First-principles data

- RhNi2Te6 (space group P-31m), (10-10) surface, 17.5 Å film: r²SCAN+rVV10 DOS within ~0.2 eV of EF 0.483 states/eV per atom
- MgLaSn (space group I4/mmm), (100) surface, 4.5 Å film: SOGGA DOS within ~0.2 eV of EF 0.789 states/eV per atom
- Cu₈Ti (space group I4/mmm), (100) surface, film thickness 7.7 Å: HSE06 DOS within ~0.2 eV of EF 0.440 states/eV per atom
- Al₈Cu₃Ag₂ (space group Cmmm), (110) surface, film thickness 6.8 Å: r²SCAN+SOC (remark: doubtful) DOS within ~0.2 eV of EF 0.353 states/eV per atom